DFT results

Compound  Symmetry  Theory  Remark  Result
TaW$_{2}$Mo$_{5}$  I4/mmm, #139  r2SCAN meta-GGA  -  calculated E$_{g}$ 0.00 eV
C$_{10}$H$_{12}$N$_{2}$O$_{8}$S$_{2}$  P$\bar{1}$, #2  r2SCAN+D3(BJ)  without LO-TO splitting  highest optical phonon frequency at Γ 3257 cm^-1